Computed values

crystal  system  method  remark  result
the gas-phase ion-pair formation e⁻ + HNO → NH⁺ + O⁻ + e⁻  -  PBE0-D3(BJ)//ωB97X-D3(BJ)  not checked against measurements; a ground state's spin is unsure  thermochemical reaction threshold ΔE(0 K) 17.25 eV
amorphous Si3N4 with 4.3 NH2 and 4.3 NH per nm²  reaction [C5H7O2]* + HfCpCl3 → Cl* + [C5H7O2]Hf(C5H5)Cl2 (HfCpCl3 = trichloro(cyclopentadienyl)hafnium) at a full inhibitor layer of acetylacetone (enol) (bound by Hacac + NH2* → C5H7O2* + NH3; 3.4 per nm²), 1.16 nm² cell, gas at 10 Pa  transition-state theory on rev-vdW-DF2//r2SCAN+rVV10  not checked against measurements; from a constrained structure, not a true saddle; its edge-sharing tetrahedra may be unusually reactive; one patch of a glass that a learned potential made; the final products' energy is unknown; the slab has a lower form; with estimated vibrations  log10 of net reaction events per site per second at 150 °C, disregarding competing reactions -44.3; log10 of net reaction events per site per second at 250 °C, disregarding competing reactions -36.5; log10 of net reaction events per site per second at 350 °C, disregarding competing reactions -31.3
SiMe3Cl adsorbed on α-cristobalite SiO2(101) with 4.9 single silanols per nm²  coverage 0.61 per nm², intact  RPA@PBEsol//r2SCAN+rVV10  not checked against measurements  adsorption energy, defined as E(adsorbate/surface) − E(surface) − E(free adsorbate) -0.45 eV
the gas-phase dissociative electron attachment e⁻ + MoCl5(NCO) → MoCl5⁻ + NCO  -  PBE0-D3(BJ)//ωB97X-D3(BJ)  not checked against measurements  thermochemical reaction threshold ΔE(0 K) -2.43 eV